Computed values

Compound	Symmetry	System	Theory	Computed widest gap in the density of states around EF [eV]	Computed HOMO-LUMO energy gap ΔEHL [eV]
PbSn₄Te₅	#12	Ag on the Sn site (site 2 of 2), 1/12 substitution	DFT-HSE06	0.368	0.000
Ga₅AlP₅As	#156	N on the P site (site 1 of 5), 1/15 substitution	M08-SO	3.257	3.257